First-principles data

- rock-salt MgTe, +1% uniaxial strain along [001]: LDA theoretical band gap 0.32 eV [measured: unstrained MgTe (phase not stated): band gap = 3.49 eV]
- AlIn (Pmma): HSE06 theoretical band gap 0.00 eV
- Zr8Ir5RhPd2 (Cm, no. 8), on the lattice of Zr8Ir5RhCo2: PBEsol theoretical band gap 0.00 eV
- Mo3C2 (Cmcm), on the lattice of Fe3C2: HISS (remark: doubtful: it relaxed to a cell whose proportions differ from the given one's by over 8%) theoretical band gap 0.00 eV [measured: unstrained Mo3C2 (phase not stated): band gap = 0 eV (metallic, no gap)]
- LiVSe2 (P-3m1), at 4 GPa: HSE06 (remark: doubtful) theoretical band gap 0.96 eV
- YF3 (P63/mmc, no. 194): HSE06 theoretical band gap 9.76 eV
- L12 FePd3: HSEsol theoretical band gap 0.00 eV [measured: band gap = 0 eV (a metal, no gap)]
- Sn5S6Te4 (P3m1, no. 156), +1.6% biaxial strain in the (0001) plane: TM theoretical band gap 0.00 eV
- hexagonal Li3Sb (P63/mmc, no. 194), +1.2% biaxial strain in the (0001) plane: LDA theoretical band gap 0.42 eV [measured: unstrained Li3Sb (α, Na3As type, P63/mmc): band gap = 1.0 eV (thermal gap, approximate)]
- K2CeAg2S4 (C2/m, no. 12), -3% uniaxial strain along [001]: HSE06 (remark: doubtful: the pseudopotential, basis or grid may have caused an error) theoretical band gap 1.36 eV
- Pb2MgSe3 (Immm, no. 71): HSE06 theoretical band gap 1.06 eV
- stannite BeCu2SnSe4 (I-42m), on the lattice of BeCu2GeSe4: r2SCAN (remark: doubtful: the gap is so narrow that the bands may be crossed or inverted) theoretical band gap 0.06 eV
- C6H4Se4 (P21/c): HSE06+D3 theoretical band gap 2.02 eV
- GeZrO3 (P4mm): LAK theoretical band gap 1.86 eV
- Ta2O5 (Pmmn, no. 59), +1% uniaxial strain along [100]: r2SCAN theoretical band gap 2.61 eV [measured: unstrained Ta2O5 (phase not stated): band gap = 3.9 eV]
- Mg2TiPb (P4/mmm, no. 123): WC theoretical band gap 0.00 eV
- Fe6GaTl (P4/mmm, no. 123), -1.5% biaxial strain in the (001) plane: PBEsol+DMFT theoretical band gap 0.00 eV
- InGa4P2Sb3 (Imm2): PBEsol theoretical band gap 0.00 eV
- CaCu2SiSe3Te (Cm, no. 8), Cm order with 44% unlike pairs: HSE06 theoretical band gap 2.21 eV
- Cu3Au-type Pt3Sn, -1% uniaxial strain along [111]: HSE06 theoretical band gap 0.00 eV
- C22H32Te4 (P-1, no. 2): r2SCAN+D3(BJ) theoretical band gap 0.49 eV
- Sn3HfS3Se5 (P3m1, no. 156), +1% biaxial strain in the (0001) plane: r2SCANh theoretical band gap 1.56 eV
- NaHg2GaS4 (I-42m), +2.25% biaxial strain in the (001) plane: DD-r2SCANH theoretical band gap 1.71 eV
- Zr3Ni4Zn2 (C2/m): mBEEF theoretical band gap 0.00 eV
- SrSi4O9 (C2, no. 5): SCAN+rVV10 theoretical band gap 5.33 eV
- RbKNaP (P63mc, no. 186): HSE06 theoretical band gap 0.88 eV
- CaLaAgS2Se (Cmcm), on the lattice of PbLaAgS2Se: HSE06 theoretical band gap 2.63 eV
- ScInSe3 (P2/m, no. 10): HSE06 theoretical band gap 0.92 eV
- rock-salt ZnO: HSE06 theoretical band gap 2.71 eV [measured: ZnO (phase not stated): band gap = 3.44 eV (direct, extrapolated to 0 K)]
- C12H12N2Te2 (P-1, no. 2), at 2 GPa: HSE06+D3 theoretical band gap 2.05 eV
- C4H7I2NTe2 (Cc), +2.4% uniaxial strain along [001]: HSE06 theoretical band gap 2.76 eV
- LaPtGaN (P4/nmm), +2.4% uniaxial strain along [100], other dimensions held: MN12-L theoretical band gap 0.00 eV